{"compound": "Cr2Mn3Al", "space_group": "P4/mmm, #123", "method": "HSE", "density of states within about 0.2 eV of the Fermi level [states/eV per atom]": 0.253}
{"compound": "CoSeS", "space_group": "P213", "system": "(001) surface, 8.3 Å film", "method": "GGA-PBEsol", "density of states within about 0.2 eV of the Fermi level [states/eV per atom]": 0.520}